{"formula": "PtCo", "case": "(001) film, approximately 9 Å thick, {311} in cubic notation, with iridium replacing the outermost platinum", "xc": "PBEsol", "density of states within about 0.2 eV of the Fermi energy [states/eV per atom]": 1.421, "spin polarization near EF [%]": -33.26, "largest atomic spin magnetic moment [Bohr magnetons]": 1.783}
{"formula": "monoclinic TlAuI4", "sg": "P21/c", "xc": "PBEsol", "remark": "doubtful: the gap is so narrow that the bands may be crossed or inverted", "computed Eg^dir [eV]": 0.143}